Computed values

Formula	Space group	System	Method	Result
Ni6NAsBi2	Fm-3m	-	GGA-PBEsol	DOS within ~0.2 eV of EF 0.457 states/eV per atom
C2H3AgClN	P21/m	-	HSE06+BSE	binding energy Eb of the lowest-energy direct exciton 1.322 eV; lowest optically allowed excitonic transition energy 3.255 eV; refractive index at 589 nm including excitonic effects 1.923
CaFe5	P6/mmm	-	LDA	calculated band-gap energy 0.00 eV
Ga3Al5PAs7	R3m	at 3 GPa	GGA-PBEsol	conduction-band effective mass 0.33 m_e